DFT results

Q: What does DFT (r2SCAN) give for Ti2AlC (R-3m)?
A: The elastic constant (C11) is 320 GPa, the elastic constant (C12) is 61.3 GPa, the elastic constant (C13) is 59.7 GPa, the elastic constant (C33) is 282 GPa, the elastic constant (C44) is 89.4 GPa and the elastic constant (C14) is 33.8 GPa.

Q: What does DFT (r2SCAN) give for Y2InGa2 (P4/mbm)?
A: The elastic constant (C11) is 126 GPa, the elastic constant (C12) is 47.1 GPa, the elastic constant (C13) is 48.4 GPa, the elastic constant (C33) is 131 GPa, the elastic constant (C44) is 67.8 GPa and the elastic constant (C66) is 42.1 GPa.